When Ca$_2$YTaF$_{12}$ (C222) is calculated with BLYP (remark: doubtful), the conduction-band effective mass is 9.33 mₑ.

When TiMoN$_2$ (P$\bar{3}$m1) is calculated with r2SCAN meta-GGA, the mean Fermi speed is 3.822 10⁵ m/s.